[r2SCAN+SOC] Sc2ZrGa9 (P4/mmm), neutral B interstitial, 48-atom cell: density of electronic states g(E) within roughly 0.4 eV on either side of the Fermi level = 0.340 states/eV per atom
[r2SCAN+SOC] Ti3Ru2Cu (P4/mmm, tetragonal): density of electronic states g(E) within roughly 0.4 eV on either side of the Fermi level = 0.636 states/eV per atom
[GGA-PBEsol] IrPdGe2 (Pmn2_1, orthorhombic), neutral Ge-on-Pd antisite, 32-atom cell: density of electronic states g(E) within roughly 0.4 eV on either side of the Fermi level = 0.284 states/eV per atom
[GGA-PBEsol] face-centered cubic platinum, substitutional Nb atom, 12.5% Nb: density of electronic states g(E) within roughly 0.4 eV on either side of the Fermi level = 0.971 states/eV per atom
[r2SCAN+SOC] Nb2PtPd9 (P4/mmm, tetragonal), neutral Pd vacancy (site 3 of 4), 24-atom cell: density of electronic states g(E) within roughly 0.4 eV on either side of the Fermi level = 0.523 states/eV per atom
[TPSS] B1 scandium mononitride, neutral Sc vacancy, 32-atom cell: density of electronic states g(E) within roughly 0.4 eV on either side of the Fermi level = 0.255 states/eV per atom
[HSE12s] Ti2InN MAX phase, Cd substitutional on In, 1 in 8: density of electronic states g(E) within roughly 0.4 eV on either side of the Fermi level = 0.405 states/eV per atom
[r²SCAN] FeAl5 (I4/mcm, tetragonal), neutral Al-on-Fe antisite, 24-atom cell: density of electronic states g(E) within roughly 0.4 eV on either side of the Fermi level = 0.370 states/eV per atom
[HSE] CaCuO2 (Cmcm), neutral Cu vacancy, 32-atom cell: density of electronic states g(E) within roughly 0.4 eV on either side of the Fermi level = 0.096 states/eV per atom
[SOGGA11] BaMgGa4 (P6/mmm): density of electronic states g(E) within roughly 0.4 eV on either side of the Fermi level = 0.484 states/eV per atom
[r²SCAN] CaInN (P4/nmm): density of electronic states g(E) within roughly 0.4 eV on either side of the Fermi level = 0.141 states/eV per atom
[HSE] MoSn3S4Te4 (Cm, monoclinic) (remark: doubtful: it relaxed to a cell whose proportions differ from the given one's by over 8%): density of electronic states g(E) within roughly 0.4 eV on either side of the Fermi level = 0.163 states/eV per atom